Computed values

pyrite-type GeN2 (space group Pa-3) by DFT (LDA) => theoretical lowest direct bandgap 3.109 eV
Ni4Fe3W (space group I4/mmm), at 2 GPa by PBEsol+DMFT => theoretical band gap 0.00 eV
Y6IrO12 (space group R-3), +4.5% uniaxial strain along [0001], other dimensions held by optPBE-vdW => theoretical band gap 0.49 eV
MgP2O6 (magnesium metaphosphate) (space group C2/m) by DFT-HSE06 => theoretical lowest direct bandgap 7.330 eV, median energy of optical transitions 14.52 eV
Hg2Mg3Se5 (space group I-4m2), +1.5% biaxial strain in the (001) plane by DFT-r2SCAN => volume per atom 27.7 Å^3/atom
CmPt2 (space group Fd-3m), at 12 GPa by DFT-HSE06 => volume per atom 17.9 Å^3/atom
Na2SeS (space group P63mc) by QSGW => theoretical lowest direct bandgap 3.422 eV
Zr6FeMg5 (space group Immm) by PET-OMat-S (machine-learned potential) (remark: without LO-TO splitting) => highest optical phonon frequency at Γ 298 cm^-1
Nb2Ta2SiC2 (space group R3m), R3m order with 21% unlike pairs by PET-MAD-S 1.6 (machine-learned potential) => formation energy per atom -0.57 eV/atom
MoOF4 (space group C2/c) by DFT-r2SCAN (remark: doubtful: it includes the strain energy of another functional's geometry) => formation energy per atom -2.62 eV/atom; vs measured: MoOF4 (P21/c): formation enthalpy -1380 kJ/mol (298 K)
Pt3W2 (space group P3m1), at 12 GPa by PET-OMat-S (machine-learned potential) => volume per atom 15.1 Å^3/atom
BiInAuNi3 (space group P-6m2), on the lattice of Ni3CuInBi by OFR2 => average DOS within approximately ±0.2 eV of the Fermi level 0.485 states/eV per atom
MnZrF6 (manganese hexafluorozirconate) (space group R-3) by CHGNet 0.3.0 (machine-learned potential) => min. optical phonon freq. at Γ (imag. as negative) 24.60 cm^-1
CrV2N (space group P63/mmc) by DFT-r2SCAN (remark: doubtful: a missing or small moment may come from starting with too little spin, or none) => average DOS within approximately ±0.2 eV of the Fermi level 0.977 states/eV per atom
SrC2 (space group P-1) by DFT-PBEsol => theoretical lowest direct bandgap 2.576 eV
SnZn4SiO8 (space group P3m1) by DFT-PBEsol => conduction-band effective mass 0.26 m0